Task: estimate the r2SCAN+rVV10 result for Mg,Ta-codoped polar orthorhombic HfO₂ (Pca2₁) with 3.12% Mg and 6.25% Ta on the cation sites (stress-free, one quasi-random Hf29Ta2MgO64 cell, uniform polarization reversal through the tetragonal structure) (remark: this method missed its lab check; real films switch at far lower fields).
Answer: intrinsic switching field from the maximum slope of the energy path, forward 16.1 MV/cm and intrinsic Ec from the steepest slope of the path (backward) 18.4 MV/cm

Task: estimate the r2SCAN on HSE06 geometries result for a Cr atom occupying a Hf lattice site in ordered Hf₀.₅Zr₀.₅O₂ (Pc) (polar orthorhombic phase, Hf and Zr in alternate (001) planes, charge -2, spin 2, about C1 symmetry, nucleus: O with 1 Hf at 2.04 Å and 2 Zr at 2.04 to 2.14 Å, 2.66 Å from the atom with the most spin).
Answer: CQ(¹⁷O) 0.87 MHz and Voronoi spin population of the atom 0.027 electrons

Q: What does rev-vdW-DF2 give for an ordered monolayer of the thiol C12H10S (R-SH → RS* + H*, R = biphenyl-4-yl, H* on a surface anion) on bare AlN(10-10) (3.24 molecules per nm², 1 per cell) (remark: this kind of calculation missed its lab check; such tilts were far too large)?
A: The cant angle of the chains from the surface normal is 46 degrees.

Task: estimate the r2SCAN meta-GGA result for an In atom (bonded to 5 O; 3.72 Å from the defect) at an O vacancy (charge 0; the missing O was bonded to 4 In; nearest metals In at 1.8 Å, In at 1.9 Å, In at 1.9 Å, In at 3.6 Å and In at 3.7 Å) in amorphous indium gallium zinc oxide with an atomic ratio of In:Ga:Zn = 5:1:3 (remark: such values missed their lab check, which had only other elements; a learned potential made the glass).
Answer: QCC C_Q for In-115 -300 MHz and EFG asymmetry parameter η 0.49

Task: estimate the HSE06 hybrid DFT result for the Zn–H complex (Zn_Ga–Hᵢ) in monoclinic Ga₂O₃ (charge +1, spin 1/2, on the Ga site with 4 O at a mean 1.84 Å, about C1 symmetry, nucleus: O with 3 Ga at 1.86 to 2.01 Å, 2.43 Å from the atom with the most spin).
Answer: l = 1 component of the spin population in the atom's PAW sphere 0.179 electrons

Q: What does r2SCAN+rVV10 give for a shorted capacitor of polar (Pca21) Hf0.5Zr0.5O2 (001) between Mo(110) electrodes (8 cation planes thick, ordered alloy, bcc Mo strained to fit the film, abrupt single-domain model, polarization counted from cubic fluorite, with Al in place of the metal of the electrode's first plane at its top interface, polarized toward the top interface, at the interface that the polarization points toward) (remark: not checked against measurements)?
A: The film–electrode spacing, measured from the outermost cations to the first electrode plane is 2.63 angstrom, the buckling Δz of the first electrode plane is 0.43 angstrom, the Bader charge per unit area of the electrode half nearer the interface is 2.71 e/nm², the Bader atomic charge averaged over the film's outermost O atoms is -1.48 e and the largest outward offset of the film's O from its terminal cation layer is 1.08 angstrom.

Task: estimate the PBEsol on r2SCAN geometries result for an extra Ir atom in amorphous Al2SiO5 (charge 0, mean over cells) (remark: not checked against measurements; a learned potential made the glass).
Answer: barrier to diffuse 10 Å from its lowest-energy site 2.10 eV

Q: What does r2SCAN with HSE06 band edges give for a Nb atom occupying an Al lattice site in monoclinic YAl₃N₄ (Cm) (an ordered alloy, on the 2a site with 4 N neighbours at a mean 1.95 Å, in the growth that favours it most, with chemical potentials relative to the elements of -1.64 eV for Nb and -2.23 eV for Al) (remark: the host itself is unstable; the chemical potentials are unsure; not checked against measurements)?
A: The formation energy at the VBM for charge state +2 is -3.76 eV, the formation energy at the VBM for charge state +1 is -1.25 eV, the formation energy at the VBM for charge state 0 is 1.64 eV, the formation energy at the VBM for charge state -1 is 5.46 eV, the formation energy at the VBM for charge state -2 is 9.80 eV and the formation energy (EF = Eg/2) is -0.05 eV.